{"formula": "CdIn2SiN4", "sg": "I-42m", "xc": "PET-OMat-S (machine-learned potential)", "E_form [eV per atom]": -0.27}
{"formula": "GaAl3N2As2", "sg": "No. 156", "xc": "RPA@r2SCAN", "E_form [eV per atom]": -0.47}
{"formula": "C2MgN2S2", "sg": "No. 14", "xc": "MACE-MPA-0+D3(BJ) (machine-learned potential)", "E_form [eV per atom]": -0.25}
{"formula": "Ag2Pd3Zn", "sg": "No. 123", "xc": "DFT-PBEsol", "E_form [eV per atom]": -0.24}
{"formula": "InGaAl2Sb3As", "sg": "Cm", "xc": "DFT-PBEsol", "E_form [eV per atom]": -0.02}
{"formula": "Ga2Al2As3Bi", "sg": "No. 160", "xc": "DFT-PBEsol", "E_form [eV per atom]": -0.22}
{"formula": "RbCu2VS4", "sg": "No. 40", "xc": "DFT-r2SCAN", "E_form [eV per atom]": -1.01}
{"formula": "NaK2Cl3", "sg": "No. 139", "xc": "TM", "E_form [eV per atom]": -1.99}
{"formula": "Ti2Zn", "sg": "No. 189", "xc": "DFT (LDA)", "E_form [eV per atom]": -0.03}
{"formula": "Y6CoO12", "sg": "No. 148", "xc": "DFT-r2SCAN", "E_form [eV per atom]": -3.16}
{"formula": "LaRu2P2", "sg": "No. 139", "xc": "r2SCAN+rVV10", "remark": "doubtful: it includes the strain energy of another functional's geometry", "E_form [eV per atom]": -1.16}
{"formula": "Hg4SSe2Te", "sg": "No. 121", "xc": "DFT-HSE06", "E_form [eV per atom]": -0.28}